Calculated properties

| Compound | Case | Theory | Remark | Average M–O_2c bond length at the higher-vacuum-level surface [angstrom] | avg. O Bader charge (bound to 2 cations, higher-E_vac face) [e] | Average M–O_3c bond length at the higher-vacuum-level surface [angstrom] | avg. O Bader charge (bound to 3 cations, higher-E_vac face) [e] |
|---|---|---|---|---|---|---|---|
| free-standing (110) slab of monoclinic (P21/c) Hf0.5Zr0.5O2 with 8 cation layers | alternately stacked Hf and Zr planes, 1 × (3 O removed, 2 N put in their place) per side per 38 Å² cell | r²SCAN+rVV10 | not checked against measurements | 2.06 | -1.36 | 2.13 | -1.32 |